When AlZr (P-6m2) is calculated with EAM (force field), the volume is 21 Å³ per atom. We ran DFT-PBEsol on the (010) TiTaAl4 surface (No. 38) (9.7 Å film) and found that its electronic density of states near the Fermi level (within about 0.2 eV) is 0.533 states/eV per atom. We ran PET-OMat-S (machine-learned potential) on the (11-20) ZrTiN2 surface (No. 166) (7.8 Å film) and found that its E_surf is 2.4 J m-2. When Ta3Ge4Si2 (No. 21) is calculated with SevenNet-l3i5 (machine-learned potential), the wavenumber of the lowest-lying optical phonon at the Brillouin zone centre (negative if imaginary) is 101.4 cm⁻¹. When the (100) SnGeO4 surface (No. 65) (12.9 Å film) is calculated with HSE06@PBE, the IP is 9.3 eV. When PbSi2C2Sn (Cm) is calculated with DFT-PBEsol (remark: doubtful), the electronic density of states near the Fermi level (within about 0.4 eV) is 0.188 states/eV per atom. We ran DFT (r2SCAN) on Na2Se2S (No. 36) and found that its nearest-neighbor distance averaged over Se atoms is 2.252 Å. When Al2GaAs3 (No. 9) is calculated with PET-OMat-S+D3(BJ) (machine-learned potential), the Hill shear modulus is 39.71 GPa, the E_VRH is 100.4 GPa, the highest Γ-point phonon frequency of the simulation cell is 361.4 cm⁻¹, the ν (Hill average) is 0.264, the H_V (empirical estimate) is 5.997 GPa and the longitudinal wave velocity of the polycrystalline aggregate is 5.417 km/s.